r2SCAN+U predicts that triclinic magnesium zirconium vanadium oxide (MgZrV₂O₆) (P1) has an elastic stiffness constant C24 of 4.1 GPa, an elastic stiffness constant C25 of 5.7 GPa, an elastic stiffness constant C26 of -6.6 GPa, an elastic stiffness constant C34 of 3.5 GPa, an elastic stiffness constant C35 of 2.7 GPa and an elastic stiffness constant C36 of 0.0 GPa.

r2SCAN gives orthorhombic Y-Ni-Ga-Al compound YNiGaAl₃ (Cmcm) an elastic stiffness constant C44 of 53.4 GPa, an elastic stiffness constant C55 of 86.1 GPa and an elastic stiffness constant C66 of 69.1 GPa.

r2SCAN predicts that orthorhombic La-Cu-Al compound LaCu₆Al₆ (Immm) has an interband ε_2 at 0.5 eV of 74, an interband ε_2 at 0.75 eV of 35, an interband ε_2 at 1 eV of 26, an interband ε_2 at 1.25 eV of 27, an interband ε_2 at 1.5 eV of 24 and an interband ε_2 at 2 eV of 24.

r2SCAN gives monoclinic palladium aluminum selenide (Pd₈AlSe₂) (C2/m) an intraband plasma frequency of 3.23 eV, a square root of the mean-square Fermi velocity of 3.85 ×10⁵ m/s, a bulk resistivity × electron mean free path of 19.4 ×10⁻¹⁶ Ω m², a lowest free-carrier plasma energy of 2.66 eV, a maximum Drude plasma frequency of 3.53 eV and a ρ_0λ along the best axis of 15.8 ×10⁻¹⁶ Ω m².